Simulation summary

[LAK on r2SCAN geometries] amorphous In-Ga oxide (In:Ga = 3:1), In atom (bonded to 6 O; to 5 O without the defect; 2.76 Å from the defect) at interstitial H (charge +1; as a hydroxyl; nearest metals In at 2.7 Å, In at 2.8 Å, In at 2.8 Å, In at 3.0 Å and In at 3.0 Å) (remark: such values missed their lab check, which had only other elements; a learned potential made the glass; includes a lasting rearrangement of the glass): ¹¹⁵In quadrupolar coupling constant C_Q = -388 MHz
[r2SCAN+rVV10 on r2SCAN geometries] an extra K atom in amorphous TiSi2O6, charge +1, Fermi level at mid-gap, mean over cells' lowest sites (remark: not checked against measurements; a learned potential made the glass): insertion energy relative to bulk K = -3.81 eV, solution energy with a gas-phase K atom as reference = -4.73 eV
[ωB97X-D3(BJ)] intermediate of the gas-phase ligand exchange Ni(CH2CHCH2)Cp + AlI3 → NiCpI + Al(CH2CHCH2)I2, singlet, with both the old and the new bonds: distance between the Al and C atoms that become bonded in the reaction = 1.98 Å, MBO(Al–C) for the bond formed during the reaction = 0.98
[RPBE//rev-vdW-DF2] dissociation step *CHC → *CH + *C on the (111) facet of NiSi terminated by both Ni and Si (remark: not checked against measurements; the surface itself rearranges): reaction energy relative to isolated adsorbed species, without coadsorbate interactions = -0.08 eV